DFT results

* RbSbO2 in C2/c, at 300 K: r2SCAN frequency below which heat is carried in 100 nm grains (50%) 51 cm-1, frequency below which heat is carried in 100 nm grains (90%) 349 cm-1
* wurtzite-stannite HgCu$_2$SiSe$_4$: HSE06+SOC undoped carriers of each sign (600 K) 9e+14 per cm³, undoped carriers of each sign (900 K) 5.2e+16 per cm³
* RbGa$_3$Se$_2$O$_6$F$_6$ in No. 186: r2SCAN (remark: signs depend on the cell's orientation) piezoelectric strain coefficient (d15) 12.3 pC/N, piezoelectric strain coefficient (d31) 0.8 pC/N, piezoelectric strain coefficient (d33) 2.1 pC/N
* BeGeAs2 in I-42d: r2SCAN (remark: signs depend on the cell's orientation) second-harmonic coefficient (d14) 54.1 pm/V
* zinc-blende ZnO, hole-type charge carriers: r2SCAN+SOC (remark: The undoped crystal's own electrons and holes change the coefficient by 10 μV/K or more up to 10¹⁸ per cm³ at 900 K, and the second set's often at heavier doping and lower temperature too. Those values hang on the gap, and on giving electrons and holes the same relaxation time. r2SCAN usually makes a gap too narrow. HSE06 gives these bands a gap of 2.39 eV) highest power factor over relaxation time (300 K) 21 ×10¹⁰ W/(m K² s), highest power factor over relaxation time (600 K) 54 ×10¹⁰ W/(m K² s), highest power factor over relaxation time (900 K) 86 ×10¹⁰ W/(m K² s)
* InS in No. 194: r2SCAN+rVV10 highest phonon frequency 325 cm-1, highest longitudinal phonon frequency at gamma 316 cm-1, mean phonon frequency 183 cm-1, Debye temperature of the mean phonon frequency 351 K, widest phonon gap 91 cm-1, zero point energy 34.1 meV/atom
* InVO$_5$P in No. 2: r2SCAN+U highest phonon frequency 1145 cm-1, highest longitudinal phonon frequency at gamma 1138 cm-1, mean phonon frequency 450 cm-1, Debye temperature of the mean phonon frequency 863 K, widest phonon gap 311 cm-1, zero point energy 83.6 meV/atom
* CrCoO$_4$ in No. 63: r2SCAN+U rms displacement along one axis at 298 K (Co) 0.078 Å, rms displacement along one axis at 298 K (Cr) 0.071 Å, rms displacement along one axis at 298 K (O) 0.093 Å